{"compound": "Be₄CdTe₅", "space_group": "#119", "method": "HSE06+D3", "calculated band gap [eV]": 2.33}
{"compound": "pyrochlore In₂Mn₂O₇", "method": "HSE06", "calculated band gap [eV]": 2.66}
{"compound": "La₂C₃N₆", "space_group": "#12", "method": "r2SCAN", "calculated band gap [eV]": 3.05}
{"compound": "Zn3BeTe4", "space_group": "P-43m", "method": "HSE06", "calculated band gap [eV]": 2.73}
{"compound": "In₃BiS₄", "space_group": "#9", "method": "HSE06", "calculated band gap [eV]": 1.20}
{"compound": "TaInMg₂O₆", "space_group": "#146", "method": "evGW0", "calculated band gap [eV]": 6.58}
{"compound": "AgCuCdSiTe4", "space_group": "I-4", "method": "HSE06", "calculated band gap [eV]": 1.47}
{"compound": "ScAuS₂", "space_group": "#166", "method": "r2SCANh", "calculated band gap [eV]": 2.06}
{"compound": "PbZn11Ti24O60", "space_group": "Imm2", "method": "HSE06", "calculated band gap [eV]": 3.77}
{"compound": "V₃Sr₅O₁₃", "space_group": "#176", "method": "HSE06", "calculated band gap [eV]": 3.46}
{"compound": "SnPb₂O₆", "space_group": "#15", "method": "HSE06", "calculated band gap [eV]": 0.65}
{"compound": "CuGa5S8", "space_group": "F-43m", "method": "r2SCAN", "calculated band gap [eV]": 0.63, "observed": "CuGa5S8 (amorphous): band gap = 2.0 eV (film, spray-pyrolysed)"}